First-principles data

With DFT (r2SCAN), we obtain for the DyAuGe(10-12) surface (P63mc, No. 186) a surface energy σ of 1.2 J/m2.
Calculations on the spinel tricobalt tetraselenide(111) surface (Fd-3m, No. 227) with DFT (r2SCAN) yield a surface energy σ of 0.8 J/m2.